When the gas-phase negative-ion formation process SbH + e⁻ → H + Sb⁻ is calculated with ωB97M-V//ωB97X-D3(BJ) (remark: not checked against measurements), the thermochemical reaction threshold ΔE(0 K) is 1.45 eV. When an isolated system of one neutral germanium atom and one neutral palladium atom (lowest-lying state found, unrestricted orbitals) is calculated with scalar-relativistic r2SCAN, the N_α − N_β at R = 0.7 Å is 2, the N_α − N_β at R = 0.8 Å is 2, the N_α − N_β at R = 0.9 Å is 2, the N_α − N_β at R = 1 Å is 2, the N_α − N_β at R = 1.1 Å is 2 and the N_α − N_β at R = 1.2 Å is 2. When mercury substituting for gallium (Hg_Ga) in wurtzite GaN (total spin moment of 2 μB in the +1 charge state and 1 μB in the 0 charge state) is calculated with r2SCAN meta-GGA (remark: one charge would lose its carrier to a band), the mass-weighted lattice relaxation ΔQ between the +1 and 0 charge states is 1.13 amu^½ Å and the peak atomic displacement for the +1/0 charge-state pair is 0.06 Å. When single In atom on unsupported 1H-phase TaS2 monolayer with one substitutional O at an upper-face S site is calculated with rev-vdW-DF2 (remark: the same calculation in r2SCAN+rVV10 missed its lab check), the binding energy at the global-minimum site with respect to the free atom, positive if bound is 3.26 eV, the ΔE_TS for atom permeation, referenced to the gas-phase atom is 1.97 eV, the most favorable site energy measured from bulk indium is -0.83 eV, the formation energy of the pass-through transition state, referenced to bulk In is 4.39 eV, the energy change from an adatom on the pristine sheet to the most stable site is -0.07 eV and the energy relative to an adatom on the pristine sheet at the transition state for passing through is 5.15 eV. When zinc-blende-type Ga0.75Sc0.25N alloyed with Al at a cation fraction of 16.7% (stress-free, Ga28Sc12Al8N48 SQS supercell, one configuration) is calculated with HSE06 on r2SCAN+rVV10 geometries (remark: not checked against measurements), the VBM position with the wurtzite VBM as zero, anion-aligned is -0.12 eV and the CBO with respect to the wurtzite phase (anion-aligned, positive if higher than in wurtzite) is -0.21 eV. We ran vdW-DF2 on hexafluoroacetylacetone (enol) adsorbed on Mo(110), with half a layer of O in threefold hollows (2×1) (coverage 0.89 per nm², reacted: split into C5HO2F6 (on Mo) and H (on O), 1 O-H bond opened) (remark: not checked against measurements; other products may be lower) and found that its reactive adsorption energy relative to the gas-phase molecule (negative = exothermic) is -1.27 eV. When 2H-WS2 (P63/mmc) with 12.5% of the W atoms replaced by V (2.3×10²¹ cm⁻³) (non-SOC calculation, bulk layered phase, ordered array of charge-neutral dopants, undoped lattice constants from r2SCAN+rVV10) is calculated with TASK on r2SCAN+rVV10 geometries (remark: the same calculation in HSE06 missed its lab check), the theoretical change in E_g on adding as many holes to the undoped host in jellium is 0.011 eV, the optical mass of the pristine host at the same hole density with compensating jellium is 0.839 mₑ and the unscreened plasma energy E_p of the host crystal with the same hole density compensated by jellium instead of dopant ions is 1.94 eV. When the aqueous equilibrium [Au(H2O)4]³⁺ + C5H7O2⁻ ⇌ [Au(C5H7O2)(H2O)3]²⁺ + H2O (ligand, in any protonation state: acetylacetonate) is calculated with DLPNO-CCSD(T)/CBS//B3LYP-D4 plus ωB97M-V/SMD solvation with no outer waters (remark: the same calculation in ωB97M-V/SMD missed its lab check; the method's mean absolute error on like measurements is 9.5 log units; a structure keeps a stray imaginary mode), the base-10 logarithm of the binding constant K at 25 °C is 51.7. When the ledge along [-12-10] characteristic of vicinal planes tilted towards (0001) from the (10-11) face of Ru (P63/mmc, no. 194) (vicinal surface: (20-23), unreconstructed, step height: one layer, terrace width: 10.8 Å, terrace termination: short d_12, edge termination: 2nd lowest PBEsol energy, min. CN: 7 (Ru)) is calculated with LDA on rescaled PBEsol geometries (remark: the same calculation in r2SCAN+rVV10 missed its lab check; depends on the convention for the terraces' area, here their perpendicular projection), the step formation energy E_step per unit cell along the step is 504 meV and the step line energy is 188.5 meV/Å. When the argon interstitial (Ar_i) in monoclinic ZrO2 (P21/c, no. 14) is calculated with DD-RSH-CAM (remark: this charge state isn't settled), the nearest-neighbour Ar–O distance, charge state -2 is 2.39 Å. When an adlayer of atomic Cl on Ir(111) (1.03 nm² cell) is calculated with rev-vdW-DF2, the work function for an areal density of 9.7 adsorbates per nm² is 6.11 eV, the average net Bader charge on each adsorbate at 9.7 nm^-2 is -0.29 e, the work function for an areal density of 10.7 adsorbates per nm² is 5.95 eV, the average net Bader charge on each adsorbate at 10.7 nm^-2 is -0.28 e, the work function for an areal density of 11.6 adsorbates per nm² is 5.80 eV and the average net Bader charge on each adsorbate at 11.6 nm^-2 is -0.24 e. We ran a collision-limit estimate on ωB97M(2)//PBE0-D3(BJ) on the gas-phase reaction [Al(vinyl)Cl2]2 → 2 Al(vinyl)Cl2 (remark: not checked against measurements) and found that its log10 k_∞ (s⁻¹), upper bound, 200 °C is 6.4, its log10 k_∞ (s⁻¹), upper bound, 300 °C is 8.7 and its log10 k_∞ (s⁻¹), upper bound, 400 °C is 10.3.